Simulation summary

A 2D slab of PtPdTe₃S (space group No. 156) (1L) was studied in r2SCAN+D3(BJ), where its cleaving energy equals 0.89 J m-2.

A 2D slab of In₂Ga₄Te₃Se₃ (space group No. 8) (1L) was studied in MACE-MPA-0+D3(BJ) (machine-learned potential), where its cleaving energy equals 0.33 J m-2.

Within PET-OMAD-S+D3(BJ) (machine-learned potential), a 2D slab of ordered HfS₀.₅Se₁.₅ (space group No. 31) (3-layer-thick film) is found to have a cleaving energy of 0.69 J m-2.

A 2D slab of Na₂PtI₆ (space group No. 148) (1L) was studied in rev-vdW-DF2, where its cleaving energy equals 0.21 J m-2.

Within r2SCAN+D3(BJ)-ATM, a 2D slab of NbMoS₂Se₂ (space group No. 8) (2-layer-thick film) is found to have a cleaving energy of 0.39 J m-2.

A 2D slab of CdBr₂ (space group No. 166) (3-layer-thick film) was studied in CHGNet 0.3.0+D3(BJ) (machine-learned potential), where its cleaving energy equals 0.21 J m-2.

A 2D slab of CdAt₂ (space group No. 166) (4-layer-thick film) was studied in LDA, where its cleaving energy equals 0.13 J m-2.

A 2D slab of Hf₄SnSe₉Te (space group No. 8) (2-layer-thick film) was studied in rVV10, where its cleaving energy equals 0.39 J m-2.

Within PET-OMAD-S+D3(BJ) (machine-learned potential), a 2D slab of Sc₂BiSbTe₆ (space group No. 8) (2-layer-thick film) is found to have a cleaving energy of 0.68 J m-2.

Within r2SCAN+rVV10, a sheet of CrGaSe3 (space group P21/m) (2 layers) is found to have a cleaving energy of 0.26 J m-2.

A 2D slab of InSb₃STe₅ (space group No. 8) (1L) was studied in r2SCAN+D3(BJ), where its cleaving energy equals 0.32 J m-2.

A sheet of CdI2-type VBr2 (space group P-3m1) (4 layers) was studied in r2SCAN+D3(BJ) (remark: not the ground state), where its cleaving energy equals 0.25 J m-2.

A 2D slab of SbSe₂ (space group No. 164) (1L) was studied in rVV10, where its cleaving energy equals 0.47 J m-2.

A 2D slab of In₃GaSe₂S₂ (space group No. 6) (2-layer-thick film) was studied in rev-vdW-DF2, where its cleaving energy equals 0.26 J m-2.

Within PET-OMAD-S+D3(BJ) (machine-learned potential), a sheet of Sb2Te3 (space group P-3m1) (1 layer) is found to have a cleaving energy of 0.70 J m-2.

A 2D slab of Ge₂ZrF₈ (space group No. 12) (2-layer-thick film) was studied in rVV10, where its cleaving energy equals 0.28 J m-2.